DFT results

gaseous Co(CO)(NO)(NCMe)⁻, doublet, rearranged, anion of: (acetonitrile)(carbonyl)(nitrosyl)cobalt by ωB97X-D3(BJ) → shortest Co-C distance 1.735 Å, shortest Co-N distance 1.861 Å